Li<sub>2</sub>C<sub>2</sub>O<sub>4</sub> [P2<sub>1</sub>/c, no. 14] | AFQMC on cohesion (against r2SCAN) | cohesive energy correction ΔE<sub>coh</sub> from AFQMC: -0.04 eV atom⁻¹
Sr<sub>2</sub>SbBr [R-3m, no. 166] | DFT-HSE06 | calculated direct band gap: 1.61 eV
ZrFe<sub>4</sub>Al<sub>8</sub> [I4/mmm, no. 139], treated as non-magnetic | DFT-r2SCAN | mass per unit volume: 4.97 g/cm^3 | cohesive energy (E<sub>coh</sub>): 4.32 eV atom⁻¹ | density of states at the Fermi level: 1.43 per eV per atom
K3La3Te2S4 [R-3m] | r2SCAN+rVV10 | V/N: 32 Å³ per atom
Mn3NiBi3 [R3m] | DFT-r2SCAN | mass per unit volume: 9.15 g/cm^3 | energy relative to the most stable decomposition products: 40 meV/atom | cohesive energy (E<sub>coh</sub>): 3.10 eV atom⁻¹ | density of states at the Fermi level: 0.30 per eV per atom
RbLaHf<sub>2</sub>O<sub>6</sub> [R3, no. 146], treated as non-magnetic | r2SCAN+rVV10 | V/N: 14 Å³ per atom
Ba<sub>5</sub>PdTl<sub>2</sub> [Fmmm, no. 69] | DFT-r2SCAN | V/N: 42 Å³ per atom
Sc<sub>3</sub>Co [Cmcm, no. 63] | DFT (LDA) | V/N: 19 Å³ per atom